Calculated properties

According to SevenNet-l3i5 (machine-learned potential), tetragonal HfAu5Zn4 in P4/mmm, No. 123 has an E_form of -0.3 eV per atom. According to hybrid DFT (HSE06), I substituting for Se in BaAg2SnS2Se2 in C2 (1 in 8) (remark: doubtful: it includes the strain energy of another functional's geometry) has a substitution energy E_sub of 1.4 eV. According to PET-OMat-S (machine-learned potential), the (11-20) rhombohedral Li2MgZnN2 surface in R3m, No. 160 (3.5 Å thick film) has a specific surface energy of 0.9 J/m². At the DFT (LDA) level, neutral indium on the scandium site (In(Sc)) (site 2 of 2) in monoclinic Sc2InN3 in C2/c, No. 15 (36-site supercell, all Δμ = 0 relative to the elemental phases) (remark: doubtful: it includes the strain energy of another functional's geometry) shows a defect formation enthalpy ΔHf of 4.8 eV. According to DFT (r2SCAN), RbTmO2 in R-3m has a magnetization M of 0.5 μ_B/atom. According to DFT (r2SCAN), the (010) orthorhombic TiMo3 surface in Immm, No. 71 (8.8 Å thick film) has a ⟨dNN⟩ of 2.640 angstrom, a film thickness (nucleus to nucleus) of 6.575 angstrom and a shortest interatomic distance d_min of 2.622 angstrom. At the DFT (PBEsol) level, a substitutional tungsten impurity at the manganese site (W(Mn)) in L12 MnNi3 (on 1 of 8 sublattice sites) shows a mean density of states in a window of roughly ±0.4 eV centred on EF of 1.006 states/eV per atom, a spin polarization P close to the Fermi level of 18.43 %, a total spin magnetic moment of the cell of 31.17 Bohr magnetons and a highest spin magnetic moment among all atomic sites of 3.186 Bohr magnetons. At the hybrid DFT (HSE06) level, a neutral vacancy on the zinc sublattice (V(Zn)) in orthorhombic Ti4ZnN2 in Cmcm, No. 63 (42-site supercell, all Δμ = 0 relative to the elemental phases) (remark: doubtful: it includes the strain energy of another functional's geometry) shows a defect formation enthalpy ΔHf of 1.6 eV. According to r2SCAN+D4, Bi substituting for Te (site 1 of 4) in InAl3Te4 in P63mc (1 in 24) (remark: doubtful: the moment doesn't fit the electron count, so bands are partly filled on this k-mesh) has a total spin magnetic moment of the cell of 0.556 Bohr magnetons and a highest spin magnetic moment among all atomic sites of 0.085 Bohr magnetons. According to hybrid DFT (HSE06), a substitutional arsenic impurity at the germanium site (As(Ge)) in hexagonal Y5Ge3 in P6_3/mcm, No. 193 (on 1 of 12 sublattice sites) has a mean density of states in a window of roughly ±0.4 eV centred on EF of 0.436 states/eV per atom. At the v2-sregTM level, a substitutional antimony impurity at the silicon site (Sb(Si)) (3-fold site) in monoclinic La2CuSi2 in C2/m, No. 12 (on 1 of 12 sublattice sites) shows a mean density of states in a window of roughly ±0.4 eV centred on EF of 0.615 states/eV per atom. At the WC level, the (010) monoclinic Be2Zn3SSe4 surface in Cm, No. 8 (3.8 Å thick film) shows an electron affinity χ of 2.8 eV. According to DFT (r2SCAN), a neutral vacancy on the lanthanum sublattice (V(La)) (site 3 of 3) in hexagonal La7Ir3 in P6_3mc, No. 186 (cell size N_atoms = 40) has a largest host-atom relaxation distance of 0.334 angstrom. At the PET-OMat-S (machine-learned potential) level, orthorhombic Mg3LaY2Ag3 in Amm2, No. 38 shows a bulk modulus B0 of 50 GPa. According to mBEEF, a substitutional nitrogen impurity at the sulfur site (N(S)) (site 1 of 2) in tetragonal Y4CS3 in I4/mmm, No. 139 (on 1 of 12 sublattice sites) has a mean density of states in a window of roughly ±0.4 eV centred on EF of 0.260 states/eV per atom. At the DFT (LDA) level, a neutral vacancy on the phosphorus sublattice (V(P)) (next to 4 Sc, 4 Ti and 1 Zr) in tetragonal ScZrTi2P2 in I4mm, No. 107 (cell size N_atoms = 30) shows a mean density of states in a window of roughly ±0.4 eV centred on EF of 0.791 states/eV per atom. At the DFT (PBEsol) level, orthorhombic Nb2WSiGe in Pmc2_1, No. 26 shows a volume per atom of 15 Å3/atom. At the DFT (r2SCAN) level, the (110) tetragonal HfZr5Ru4 surface in P4/mmm, No. 123 (6.9 Å thick film) shows a work function φ of 4.2 eV. According to SevenNet-l3i5 (machine-learned potential), a substitutional bromine impurity at the oxygen site (Br(O)) in rutile ruthenium dioxide (on 1 of 16 sublattice sites) has a substitution energy E_sub of 2.9 eV. At the hybrid DFT (HSE06) level, a two-dimensional crystal of Ti2ZrMoTe8 (remark: doubtful: this k-mesh is coarse for a metal) shows a work function φ of 5.1 eV. At the hybrid DFT (HSE06) level, monoclinic Ga4Se3S2 in C2/m, No. 12 shows a mean density of states in a window of roughly ±0.4 eV centred on EF of 0.169 states/eV per atom. According to PET-MAD-S 1.6 (machine-learned potential), a neutral Y vacancy (12-fold site) in Y4O in Pm-3m (35-atom cell, Y-rich) has a defect formation enthalpy ΔHf of 1.3 eV. According to rMS-RPBEl, the (110) tetragonal V2Ir3Al surface in P4/mmm, No. 123 (5.9 Å thick film) has a mean density of states in a window of roughly ±0.2 eV centred on EF of 0.970 states/eV per atom. According to DFT (PBEsol), HfRhAl in Pnma has a mean density of states in a window of roughly ±0.4 eV centred on EF of 0.498 states/eV per atom, a G_VRH of 42.69 GPa, an E_Hill of 117.7 GPa, a polycrystalline Poisson's ratio ν (Hill average) of 0.378, a speed of sound (longitudinal, polycrystalline) of 4.603 km s⁻¹ and a polycrystalline shear wave velocity of 2.038 km s⁻¹.